Simulation summary

crystal & symmetry & case & method & result \\
\hline
Co2NiAl3 & Cmmm & - & vdW-DF2 & DOS within ~0.4 eV of E$_F$ 0.490 states/eV per atom; spin polarization around the Fermi energy 13.99 %; maximum site-projected spin moment 0.445 μ_B \\
BaPbTiSnO$_6$ & Pmmm & - & HSE06 & computed band gap E$_g$ 3.81 eV \\
CaPdNiP2 & I-4m2 & (100) surface, 8.0 Å film & HISS & computed band gap E$_g$ 0.00 eV \\
MgMn2O8 & P-3m1 & - & PET-OMat-S+D3(BJ) (machine-learned potential) & min. optical phonon freq. at Γ (imag. as negative) -61.40 cm^-1 \\